Calculated properties

formula; symmetry; case; functional; remark; result
NiAs-type SnCu; P63/mmc; (10-10) surface, 14.1 Å film; LDA; -; "mean nearest-neighbor separation 2.541 angstrom; slab thickness d between the centres of the outermost atoms 12.59 angstrom; shortest interatomic distance d_min 2.446 angstrom"
(111) CaF2-type platinum dialuminide surface; -; 10.2 Å thick film; PBEsol; -; "mean nearest-neighbor separation 2.515 angstrom; slab thickness d between the centres of the outermost atoms 8.060 angstrom; shortest interatomic distance d_min 2.495 angstrom"
I2Te2Th; C2/m; 2D form, 3-layer; r2SCAN+D3(BJ); -; "mean nearest-neighbor separation 2.992 angstrom; thickness d from the bottommost to the topmost atom 19.55 angstrom; mean interlayer distance 7.301 angstrom"
(110) BrN3SnTi2 surface; P4/mmm; 8.6 Å thick film; PBEsol; -; "mean nearest-neighbor separation 2.089 angstrom; slab thickness d between the centres of the outermost atoms 8.449 angstrom; shortest interatomic distance d_min 1.881 angstrom"
(110) body-centered cubic tungsten surface; -; 4.5 Å thick film; PBE; -; "mean nearest-neighbor separation 2.615 angstrom; slab thickness d between the centres of the outermost atoms 2.074 angstrom; shortest interatomic distance d_min 2.615 angstrom"
(11-20) C2CrNb surface; P-6m2; 8.7 Å thick film; PBE; doubtful; "mean nearest-neighbor separation 2.010 angstrom; slab thickness d between the centres of the outermost atoms 7.365 angstrom; shortest interatomic distance d_min 1.870 angstrom"
InTaS2Se2; Pm; sheet, 1 layer; PBE+D3(BJ); -; "mean nearest-neighbor separation 2.517 angstrom; thickness d from the bottommost to the topmost atom 3.097 angstrom; a 3.633 angstrom; unit-cell edge length b 6.736 angstrom"
Cu2O (dicopper oxide); Pn-3m; (111) surface plane, 9.8 Å thick film; PBEsol; -; "mean nearest-neighbor separation 1.825 angstrom; slab thickness d between the centres of the outermost atoms 8.620 angstrom; shortest interatomic distance d_min 1.802 angstrom"
NbW3S5Se3; Cm; sheet, 1 layer; PBE+D3(BJ); -; "mean nearest-neighbor separation 2.450 angstrom; thickness d from the bottommost to the topmost atom 3.481 angstrom; a 3.245 angstrom; unit-cell edge length b 11.26 angstrom"
SnS2 (tin(IV) sulfide); Fd-3m; (001) surface plane, 10.6 Å thick film; PBE; -; "mean nearest-neighbor separation 2.546 angstrom; slab thickness d between the centres of the outermost atoms 8.406 angstrom; shortest interatomic distance d_min 2.487 angstrom"
Ga3Al2As3Sb2; R3m; (11-20) surface, 6.2 Å film; PBEsol; -; "mean nearest-neighbor separation 2.492 angstrom; slab thickness d between the centres of the outermost atoms 4.963 angstrom; shortest interatomic distance d_min 2.429 angstrom"
(11-20) Mg2S3Zn surface; P-3m1; 3.6 Å thick film; PBEsol; -; "mean nearest-neighbor separation 2.308 angstrom; slab thickness d between the centres of the outermost atoms 2.160 angstrom; shortest interatomic distance d_min 2.227 angstrom"
(010) AlGaInSb3 surface; Imm2; 4.4 Å thick film; PBEsol; -; "mean nearest-neighbor separation 2.650 angstrom; slab thickness d between the centres of the outermost atoms 3.670 angstrom; shortest interatomic distance d_min 2.604 angstrom"
W2Ag; Fmmm; (001) surface, 6.9 Å film; r2SCAN; -; "mean nearest-neighbor separation 2.714 angstrom; slab thickness d between the centres of the outermost atoms 4.763 angstrom; shortest interatomic distance d_min 2.714 angstrom"
TiNiSi2; Pmn21; (100) surface, 5.7 Å film; PBE; -; "mean nearest-neighbor separation 2.417 angstrom; slab thickness d between the centres of the outermost atoms 4.102 angstrom; shortest interatomic distance d_min 2.314 angstrom"
(110) AsLiSe2 surface; C2/m; 10.8 Å thick film; PBEsol; doubtful: the cells may differ in a second way, such as a distortion that only some of them made, so their differences needn't come from the stated change; "mean nearest-neighbor separation 2.443 angstrom; shortest interatomic distance d_min 2.326 angstrom"
(010) Ag3P7Sn surface; P21/m; 5.5 Å thick film; PBEsol; -; "mean nearest-neighbor separation 2.280 angstrom; slab thickness d between the centres of the outermost atoms 4.314 angstrom; shortest interatomic distance d_min 2.171 angstrom"
(100) CCsNO surface; Pnma; 11.7 Å thick film; PBEsol; -; "mean nearest-neighbor separation 1.669 angstrom; slab thickness d between the centres of the outermost atoms 10.90 angstrom; shortest interatomic distance d_min 1.199 angstrom"
In2AlN3; Cmc21; (100) surface, 15.3 Å film; PBEsol; -; "mean nearest-neighbor separation 1.971 angstrom; slab thickness d between the centres of the outermost atoms 13.38 angstrom; shortest interatomic distance d_min 1.878 angstrom"
(100) orthorhombic zinc silicon nitride surface; Pna21; 10.5 Å thick film; PBEsol; -; "mean nearest-neighbor separation 1.764 angstrom; slab thickness d between the centres of the outermost atoms 8.985 angstrom; shortest interatomic distance d_min 1.644 angstrom"
(110) AgMg2Pt surface; P4/mmm; 4.4 Å thick film; PBEsol; -; "mean nearest-neighbor separation 2.715 angstrom; slab thickness d between the centres of the outermost atoms 2.545 angstrom; shortest interatomic distance d_min 2.670 angstrom"
(101) As2Co2La surface; I4/mmm; 11.4 Å thick film; PBE; -; "mean nearest-neighbor separation 2.445 angstrom; slab thickness d between the centres of the outermost atoms 10.40 angstrom; shortest interatomic distance d_min 2.241 angstrom"
(11-20) Al4As4GaSb surface; R3m; 6.2 Å thick film; PBE; -; "mean nearest-neighbor separation 2.493 angstrom; slab thickness d between the centres of the outermost atoms 5.019 angstrom; shortest interatomic distance d_min 2.449 angstrom"
WSeS (tungsten sulfoselenide); C2/m; 2D form, 2-layer; PBE+D3(BJ); -; "mean nearest-neighbor separation 2.448 angstrom; thickness d from the bottommost to the topmost atom 9.746 angstrom; mean interlayer distance 6.282 angstrom"